Calculated properties

With DFT (LDA), we obtain for Al substituting for Ge in IrRhGe4 in Fddd (1 in 16) a mean density of states in a window of roughly ±0.4 eV centred on E_F of 0.432 states/eV per atom.